Simulation summary

Crystal, Space group, Case, Theory, Remark, Result, expt.
Ni6GaTe2, I4mm, -, r2SCAN meta-GGA, -, atomic volume 14.4 A^3/atom, -
PdTe5, P2/m, (10-1) surface, r2SCAN meta-GGA, -, surface energy per unit area 0.25 J m⁻², -
Pd8Fe (301), "I4/mmm, No. 139", -, r2SCAN meta-GGA, -, ΔE_C* (r2SCAN) 2.705 eV; CH3 adsorption energy using the regularized-restored SCAN (r²SCAN) functional 0.67 eV; r²SCAN adsorption energy difference ΔE_C − ΔE_CH3 2.04 eV, -
HgNaGe (011), "P21/c, No. 14", -, DFT-LDA, -, vacuum work function 3.17 eV, -
cubic NbC, -, dilute limit of Si doping, r2SCAN meta-GGA, -, solution energy of Si on the C site 3.32 eV; solution energy of Si on the C site at saturation 3.92 eV; change in supercell volume on replacing one carbon atom with silicon 11.0 Å^3, -
Pd3Se2 (01-12), "R32, No. 155", slab: large, r2SCAN meta-GGA, -, ΔE_S* (r2SCAN) -0.02 eV, -
Ba4Cu2Sc2O9, Pmmm, neutral O vacancy, r2SCAN meta-GGA, -, total magnetic moment difference (cell with one vacancy minus perfect cell) -0.03 μ_B, -
BaEr2Se4, Pnma, (100) surface, r2SCAN+rVV10, 4f levels left out, IP 4.64 eV, -
lammerite (Cu3As2O8), -, -, r2SCAN meta-GGA, -, calculated direct band gap 1.30 eV, -
Bi3Hf4Te, "P-6m2, No. 187", -, r2SCAN+rVV10, -, atomic volume 25.9 A^3/atom, -
Sr2N, "R-3m, No. 166", -, rev-vdW-DF2, -, atomic volume 28.9 A^3/atom, -
ZrCs2O3 (110), "Cmcm, No. 63", -, r2SCAN meta-GGA, -, IP 3.27 eV, -
Cu4Te3Se, "Pmm2, No. 25", neutral copper vacancy defect, r2SCAN meta-GGA, -, total magnetic moment difference (cell with one vacancy minus perfect cell) 0.00 μ_B, -
Pb7CdAl16Te32, I422, -, HSEsol, -, net magnetization 0.00 μB/atom, -
Na2MgGeTe4, I-42m, "neutral Te vacancy, Te-rich", r2SCAN meta-GGA, -, ΔE_f 1.26 eV, -
Bi3Te2Se, P-3m1, neutral Se vacancy, r2SCAN+rVV10, -, total magnetic moment difference (cell with one vacancy minus perfect cell) 0.00 μ_B, -
In2SiS3, "P-1, No. 2", -, r2SCAN+rVV10, -, volumetric mass density 3.91 g cm⁻³; decomposition energy (negative if stable) 90 meV atom⁻¹; cohesive energy per atom 3.79 eV per atom, -
AlRu4Ge3 (11-20), "R3, No. 146", -, r2SCAN meta-GGA, -, surface energy per unit area 2.12 J m⁻², -
InScTe3, "Cmc21, No. 36", -, rev-vdW-DF2, -, atomic volume 32.8 A^3/atom, -
InScN2, "Pmc21, No. 26", -, HSE06 hybrid DFT, -, calculated direct band gap 3.30 eV; volumetric mass density 5.25 g cm⁻³; decomposition energy (negative if stable) 182 meV atom⁻¹, -
Pd2BaS4, "P21/m, No. 11", -, r2SCAN meta-GGA, -, net magnetization 0.00 μB/atom, -
PdZr2Sb3, "P-4m2, No. 115", -, DFT-LDA, -, shear modulus 40 GPa; elastic modulus (E) 108 GPa, -
NiCo14, "P42/mnm, No. 136", selenium in an interstitial position, r2SCAN meta-GGA, -, V(host + one Se atom) − V(host) 21.9 Å^3; total magnetic moment of the cell with one extra Se atom relative to the pristine cell 0.07 μ_B, -
Ni2N, "P4/mmm, No. 123", -, r2SCAN meta-GGA, -, net magnetization 0.00 μB/atom, -
Ga2CuAgO4, "P-6m2, No. 187", -, r2SCAN meta-GGA, -, energy separation to the next conduction band at the CBM 2.07 eV; smallest energy separation to the next band among states near the valence band maximum 0.84 eV; effective hole mass m_h* along the direction of smallest mass 2.18 m_e; depth of the highest opposite-spin valence state below the valence band maximum 0.00 eV; vertical energy spacing from the valence band edge to the next band below 0.86 eV, -
VPrO4, "P21/c, No. 14", -, r2SCAN+rVV10, -, atomic volume 13.4 A^3/atom, -
Pt3Li, "Pm-3m, No. 221", -, r2SCAN meta-GGA, -, shear modulus 92 GPa; elastic modulus (E) 240 GPa, -
stolzite (WPbO4), -, -, HSE06 hybrid DFT, -, ΔH_f -1.89 eV per atom, formation enthalpy -1121 kJ/mol (298 K)
Pd3Sb2P, "Cmc21, No. 36", -, r2SCAN meta-GGA, -, net magnetization 0.00 μB/atom, -
Sn3NiHf5, "P63/mcm, No. 193", -, DFT (PBEsol), -, atomic volume 19.8 A^3/atom, -
TaLiO2, "P63/mmc, No. 194", "ion: Cu, by: interstitial, directions: 1", "a search for hops corrected in HSE06 (with a learned potential, which alone relaxed some or all structures)", -, copper interstitial migration energy along the most favorable pathway (HSE06) 0.165 eV, -
Sr2CaTeO6, P21/c, face: (0 1 1), a search for surface states (r2SCAN), may differ on a face or cut of like energy, calculated total in-gap energy width of surface states 1.53 eV; calculated extension of filled surface states into the gap from the valence band edge 0.25 eV; calculated extent of unoccupied surface states into the band gap 1.28 eV, -